DFT results

| formula | symmetry | theory | result | observed |
|---|---|---|---|---|
| anti-CdI2-type CTa₂ | - | r2SCAN+D4 | calculated density 15.05 g/cm³; E_hull (compound itself excluded from the hull) -105 meV per atom; density of states at the Fermi level 0.21 per eV per atom | density 15 g/cm³ |
| B₄HoW | Pbam | r2SCAN | calculated density 10.35 g/cm³; E_hull (compound itself excluded from the hull) -49 meV per atom | - |
| Mn3WO6 | R-3 | r2SCAN+U | calculated density 6.18 g/cm³; E_hull (compound itself excluded from the hull) 14 meV per atom | - |
| Co₃Mn₅ | Cmmm | r2SCAN | calculated density 7.65 g/cm³; E_hull (compound itself excluded from the hull) 53 meV per atom; crystal binding energy relative to isolated atoms 3.94 eV atom⁻¹; density of states at the Fermi level 0.25 per eV per atom | - |
| CaIn₃La₂ | P3̄m1 | r2SCAN+rVV10 | calculated density 6.16 g/cm³; E_hull (compound itself excluded from the hull) 14 meV per atom; crystal binding energy relative to isolated atoms 3.73 eV atom⁻¹; density of states at the Fermi level 0.56 per eV per atom | - |
| AlCsO₄Ti | Imm2 | r2SCAN | calculated density 3.50 g/cm³; E_hull (compound itself excluded from the hull) 13 meV per atom; crystal binding energy relative to isolated atoms 5.96 eV atom⁻¹ | - |
| AsNaTe₂Zr₂ | P3̄m1 | r2SCAN | calculated density 5.87 g/cm³; E_hull (compound itself excluded from the hull) 8 meV per atom; crystal binding energy relative to isolated atoms 4.54 eV atom⁻¹; density of states at the Fermi level 0.30 per eV per atom | - |
| B₄Co₄TaY | P4/mmm | r2SCAN | calculated density 8.64 g/cm³; E_hull (compound itself excluded from the hull) 40 meV per atom; crystal binding energy relative to isolated atoms 6.02 eV atom⁻¹; density of states at the Fermi level 0.50 per eV per atom | - |
| AlCr₄Se₈ | F4̄3m | r2SCAN | calculated density 5.10 g/cm³; E_hull (compound itself excluded from the hull) 11 meV per atom; crystal binding energy relative to isolated atoms 3.74 eV atom⁻¹; density of states at the Fermi level 0.68 per eV per atom | - |
| Na₂Ni₃O₅ | C2/m | r2SCAN+U | calculated density 5.23 g/cm³; E_hull (compound itself excluded from the hull) 42 meV per atom; density of states at the Fermi level 0.19 per eV per atom | - |
| Zr2Zn | I4/mmm | r2SCAN | calculated density 6.72 g/cm³; E_hull (compound itself excluded from the hull) 19 meV per atom; crystal binding energy relative to isolated atoms 4.47 eV atom⁻¹; density of states at the Fermi level 0.95 per eV per atom | - |
| AgBiOSe | P4/nmm | r2SCAN | calculated density 8.96 g/cm³; E_hull (compound itself excluded from the hull) -8 meV per atom; crystal binding energy relative to isolated atoms 3.34 eV atom⁻¹ | - |